DFT (LDA) predicts that ZrSiP₂ (space group Pm, #6) has a DOS near EF (about ±0.4 eV) of 0.109 states/eV per atom. DFT-r2SCAN predicts that a Mg_Ca center in CaYS₂ (space group R3̄m, #166) (substituted fraction x = 1/7) has a DOS near EF (about ±0.4 eV) of 0.335 states/eV per atom. DFT-PBEsol predicts that TiCo₂NiSi₅ (space group P3m1, #156) has a DOS near EF (about ±0.4 eV) of 0.408 states/eV per atom. DFT-HSE06 predicts that Sc₂Rh₄Cu₂B (space group I4/mmm, #139) has a DOS near EF (about ±0.4 eV) of 0.197 states/eV per atom.